DFT results

According to B3LYP-D4/C-PCM with 12 explicit outer waters, [Mn(NH2OH)(H2O)5]2+ in water (octahedral, sextet, ligand bound by 1 O on N, protonated at amine N; ligand, in any protonation state: hydroxylamine) has a mean bond length from Mn to the ligand's O on N of 2.213 Å, a mean Mn–O(water) bond distance of 2.238 Å, a total number of HBs donated to the outer solvating waters of 11 and a number of hydrogen bonds accepted from outer-sphere water molecules of 5.